crystal; system; method; remark; result
clean Cu(100); "C atom (bonded to 3 H and C; one of 2 alike) of intact adsorbed iPrOH, surface coverage 0.99 nm⁻²"; r²SCAN on r²SCAN+rVV10 geometries; the hole is probably overscreened in this small cell; "final-state Bader charge of C, including the core-hole charge -1.10 e; Bader electrons gained by the adsorbate upon core-hole creation (overestimates the charge transfer) 0.37"
gas-phase abstraction Pt(CH3)3Cp + O → Pt(CH2)(CH3)2Cp + OH; -; r²SCAN-D4//ωB97X-D3(BJ); the same calculation in ωB97M-V missed its lab check on transition metals' reaction enthalpies; enthalpy of reaction at 298 K -39.5 kJ mol⁻¹